First-principles data

When zircon-type ScPO4 (I4_1/amd, No. 141) is calculated with r²SCAN, the total magnetic moment per atom is 0.00 μ_B/atom.
When LaNiB (P4/nmm, No. 129) is calculated with r²SCAN, the crystallographic density Dx is 6.25 g cm⁻³, the energy relative to the most stable decomposition products is 49 meV/atom, the cohesive energy is 5.29 eV/atom and the DOS at EF is 0.54 per eV per atom.